HSE06 predicts that Zn on Si's site next to interstitial Cr in diamond cubic Si (space group Fd-3m) (charge -1, spin 5/2, about C3v symmetry, nucleus: Si with 4 Si at 2.32 to 2.36 Å, 4.83 Å from the atom with the most spin, mean of 3 alike) (remark: the isotropic part lacks core polarization) has an isotropic part of the ²⁹Si hyperfine tensor of -8.08 MHz and a ²⁹Si anisotropic hyperfine parameter b (with A∥ = a + 2b) of -0.40 MHz.

PBEsol on HSE06 geometries predicts that Cl on C's site next to Ti on Si's site in 4H-SiC (space group P63mc) (4H polytype, charge +2, spin 1/2, on the quasi-cubic site of C and the quasi-cubic site of Si, about Cs symmetry, nucleus: Si with 4 C at 1.82 to 1.91 Å, 3.23 Å from the atom with the most spin, mean of 2 alike) (remark: the isotropic part lacks core polarization) has an isotropic part of the ²⁹Si hyperfine tensor of -12.0 MHz and a ²⁹Si anisotropic hyperfine parameter b (with A∥ = a + 2b) of -0.72 MHz.